First-principles data

Calculations on interstitial Ni in monoclinic HfO2 (P21/c) (charge 0) with DFT (r2SCAN) (remark: such values missed their lab check, which had only other elements; the frozen core may make Hf's shifts 10 to 20% too large) yield an initial-state Hf 4f binding-energy shift from the perfect crystal (one atom 4.8 Å from the defect's centre) of -0.18 eV.
With DFT (r2SCAN), we obtain for Al on Zr's site in HfZrO4 (Pc) (polar orthorhombic phase, Hf and Zr in alternate (001) planes, charge -1) (remark: such values missed their lab check, which had only other elements) an initial-state Hf 4f binding-energy shift from the perfect crystal (one atom 3.2 Å from the defect's centre) of -0.19 eV, an initial-state Hf 4f binding-energy shift from the perfect crystal (one atom 3.3 Å from the defect's centre) of -0.15 eV, an initial-state Hf 4f binding-energy shift from the perfect crystal (one atom 3.4 Å from the defect's centre) of -0.16 eV, an initial-state Zr 3d binding-energy shift from the perfect crystal (one atom 3.5 Å from the defect's centre, the lower in value of 2 sorts there) of -0.21 eV, an initial-state Zr 3d binding-energy shift from the perfect crystal (one atom 3.5 Å from the defect's centre, the higher in value of 2 sorts there) of -0.10 eV and an initial-state Hf 4f binding-energy shift from the perfect crystal (one atom 3.5 Å from the defect's centre) of -0.18 eV.